Calculated properties

Ti₂NbMg (space group P4/mmm) was studied in PET-OMat-S (machine-learned potential), where its bulk modulus equals 68 GPa.